DFT results

Calculations on triclinic Al1 Br1 Cl5 Ga1 H4 S1 Se1 in P1, triclinic with DD-r2SCANH with spin-orbit coupling yield a computed band gap of 6.92 eV.
With HSE06, we obtain for monoclinic Ga1 O6 Ru1 Y2 in P21/c, monoclinic a computed band gap of 2.04 eV.
Calculations on monoclinic F3 K1 O1 Te1 in P21, monoclinic with HSE06 yield a computed band gap of 5.93 eV.
Calculations on rhombohedral Cl12 Mo1 Zr6 in R-3, rhombohedral with HSE06 yield a computed band gap of 1.38 eV.
With r²SCAN, we obtain for monoclinic Eu3 Mg2 O16 Si4 Sr3 in P2/c, monoclinic a computed band gap of 0.95 eV.
With r²SCAN, we obtain for PbO in Ibam a computed band gap of 2.36 eV. When PbO (phase not stated) is measured, the band gap is 2.0 eV (indirect).
Calculations on rhombohedral Ca1 Li2 Sn2 Te4 in R-3m, rhombohedral with r2SCAN+rVV10 yield a computed band gap of 1.36 eV.
Calculations on tetragonal selenium monosulfide in P4/nmm, tetragonal with r2SCAN+rVV10 yield a computed band gap of 0.00 eV.